NbMo3S8 (Cm), 2D sheet, 2 layers thick; rVV10; work function 6.04 eV
ErFe2Si2 (I4/mmm); MACE-MPA-0 (machine-learned potential); volume 14.8 Å³ per atom
FeCoPd2As2 (P-4m2); AM05; magnetic moment 0.13 μB per atom
Hf2Cr3Si (P63/mmc), Ge substituting for Si, 16.7% Ge; GGA-PBEsol; density of states within about 0.4 eV of the Fermi level 0.895 states/eV per atom
Ca2RuH6 (Fm-3m), (111) surface, 4.1 Å film; HSE06 hybrid DFT; ionization energy 4.60 eV
ordered CuIn0.5Al0.5S0.5Se1.5 (P1), neutral V_S defect, 40 atoms per supercell; HSE06 hybrid DFT; calculated widest gap near the Fermi level 1.537 eV; calculated gap between filled and empty levels 1.537 eV
TaRuGe (P-6m2), neutral V_Ru defect, 36 atoms per supercell; r2SCAN meta-GGA; mean outward shift of the defect site's first shell of neighbours -0.185 Å; largest shift of a host atom 0.185 Å
Y2Pt4InAl, (10-10) film, about 8 Å thick; HISS; work function 3.88 eV